DFT results

KSnCl₃ (space group #19); r2SCAN+rVV10; highest vibration at Γ, without the longitudinal shift: 287 cm⁻¹; strongest Raman line between 120 and 400 cm⁻¹: 283 cm⁻¹; scattering efficiency of the strongest Raman line between 120 and 400 cm⁻¹: 423.0 10⁻⁹ per cm and steradian; scattering efficiency of all the Raman lines between 120 and 400 cm⁻¹, longitudinal ones aside: 857.2 10⁻⁹ per cm and steradian; share of the strongest Raman line between 120 and 400 cm⁻¹ in the spectrum's area: 27 %
NbSe₂Cl₂ (space group #12); r2SCAN+rVV10; calculated Kane energy of the transition across the least direct gap: 0.05 eV
Sr2La2P3H (space group R-3m); hybrid DFT (HSE06); volume: 27 Å³/atom
L12 ZrAl₃; DFT (r2SCAN); phonon-limited resistivity at 300 K along the best direction in r2SCAN: 9.94 μΩ cm; ratio of the highest to the lowest resistivity by direction in r2SCAN: 1; phonon-limited resistivity at 77 K by Ziman's formula in r2SCAN: 1.02 μΩ cm; rise of the phonon-limited resistivity with temperature at 300 K in r2SCAN: 0.39 % per K; Drude lifetime of the electrons at 300 K in r2SCAN: 10.6 fs; plasma energy in r2SCAN: 6.81 eV
KAlO₂ (space group #122); hybrid DFT (HSE06); calculated least direct gap: 5.81 eV
Na₂O₂ (space group #189), gap: G0W0; the Bethe-Salpeter equation (on r2SCAN's bands); binding energy of the lowest singlet exciton by the Bethe-Salpeter equation: 2.846 eV; separation of the first bright exciton from the lowest singlet: 2026 meV; separation of the lowest singlet from the first that isn't dark: 0.000 meV; total oscillator strength of the first bright exciton: 0.38 per nm³; best-polarised oscillator strength of the first bright exciton: 0.6 per nm³; height of the lowest singlet exciton above the lowest triplet: 1106.9 meV
Mg2Rh5SiB2 (space group P4/mbm); DFT (r2SCAN); volume: 12 Å³/atom
OsSb₂Te (space group #14); r2SCAN+rVV10; density: 9.19 g/cm³; energy above competing phases: -33 meV/atom; cohesive energy: 4.31 eV/atom